First-principles data

| compound | symmetry | theory | remark | E_form [eV per atom] |
|---|---|---|---|---|
| Al4NPSb2 | R3m, rhombohedral | DFT-PBE | - | -0.18 |
| PdAu | Imm2 | DFT-PBE | - | -0.08 |
| LaLiO12Pb2Ti4 | I4/mmm, tetragonal | DFT-PBEsol | doubtful: it includes the strain energy of another functional's geometry | -2.69 |
| SiSn | I212121, orthorhombic | PET-OMat-S (machine-learned potential) | - | 0.14 |
| LiNbOS | Pmm2, orthorhombic | MACE-MPA-0 (machine-learned potential) | - | -1.55 |
| OPb2S | P-4m2, tetragonal | DFT (LDA) | - | -0.56 |
| GaIn2P3 | Cmc21, orthorhombic | PET-OMat-S+D3(BJ) (machine-learned potential) | - | -0.25 |
| Li2LaCd | Fm-3m | DFT-PBE | - | -0.10 |